Calculated properties

- intermediate in the insertion channel leading to Rh(SiHCl2)Cl2 in the gas-phase RhCl3 + SiHCl reaction, singlet, with both the old and the new bonds: ωB97X-D3(BJ) interatomic distance R(Rh-Cl) for the bond cleaved during the reaction 2.55 Å, Rh-Cl Mayer bond order (bond broken by the reaction) 0.39, Rh–Si distance (bond formed in the reaction) 2.17 Å, Mayer bond index of the Rh-Si bond that the reaction creates 1.11, Si–Cl distance (bond formed in the reaction) 2.11 Å, Mayer bond index of the Si-Cl bond that the reaction creates 0.94